* cubic Mn4GeSe8 in F-43m, no. 216: r²SCAN bulk elastic modulus 46 GPa
* orthorhombic Al12Hf35N25 in Amm2, no. 38: r²SCAN (remark: the magnetic order is undecided) magnetic moment 0.02 μB/atom
* trigonal Li2Rh3Sn(02-21) in P-3m1, no. 164: r2SCAN+rVV10 surface energy 1.70 J m-2
* A15 V3Pt(110) in Pm-3n, no. 223: r²SCAN work function φ 3.98 eV
* tetragonal LiLaPd6B in P4/nmm, no. 129: r²SCAN bulk elastic modulus 130 GPa
* hexagonal Au17GaAl18S36 in P-6m2, no. 187: B3LYP computed E_g 1.96 eV
* Pb4La2SnTe9 in C2/m, (010) surface: r2SCAN+rVV10 surface energy 0.26 J m-2
* tetragonal RbBa2Ni5Ge5 in P4/nmm, no. 129: r2SCAN+rVV10 magnetic moment 0.00 μB/atom
* triclinic Bi2Sb3As3O12 in P-1, no. 2: r²SCAN mean surface energy of the equilibrium morphology 0.17 J m-2, percentage area of the main crystallographic form in the equilibrium habit 42 %, particle flatness (Wulff model) 3.1
* rhombohedral KTlLa2Se4 in R-3m, no. 166: r2SCAN+rVV10 bulk elastic modulus 39 GPa
* tetragonal KLaNi4As4 in P4/mmm, no. 123: r²SCAN atomic volume 18.9 A^3/atom
* orthorhombic TaW2Ga2B4(010) in Immm, no. 71: r²SCAN work function φ 4.07 eV